DFT results

A neutral Ag-site vacancy in sylvanite (AuAgTe$_4$) (24-atom simulation cell) was studied in mBJ, where its theoretical electronic gap between occupied and empty levels equals 0.000 eV.